Formula & Space group & Functional & Mean electron mass [m_e] \\
\hline
Ba2 Cl1 P1 & No. 166 & r2SCAN+rVV10 & 0.48 \\
Cd1 Cl8 Ga2 & No. 12 & r2SCAN+rVV10 & 0.56 \\
F3 Ga1 & No. 227 & r²SCAN & 0.53 \\
Ag2 K2 Np1 Se4 & No. 12 & r2SCAN+rVV10 & 6.80 \\
Ca1 Cl8 Ga2 & No. 12 & r2SCAN+rVV10 & 0.62 \\
C₂H₃O₇PU & P2₁/c, #14 & r2SCAN+rVV10 & 7.50 \\
C$_{13}$H$_{4}$F$_{5}$N & No. 2 & r2SCAN+rVV10 & 4.00 \\
CsCuTc2O8 & P-3 & r²SCAN & 2.70 \\